Simulation summary

PET-OMat-S (machine-learned potential) predicts that In2RuFeSc2 (Amm2) has a ΔH_mix relative to ScRuIn (I4mm) and ScFeIn (I4mm) of 15.20 meV per atom.
BEEF-vdW predicts that Sc4Fe3RuIn4 (Imm2) (remark: doubtful: it includes the strain energy of another functional's geometry) has a ΔH_mix relative to ScRuIn (I4mm) and ScFeIn (I4mm) of 9.288 meV per atom.
BEEF-vdW gives Sc4FeRu3In4 (Imm2) (remark: doubtful: it includes the strain energy of another functional's geometry) a ΔH_mix relative to ScRuIn (I4mm) and ScFeIn (I4mm) of 9.397 meV per atom.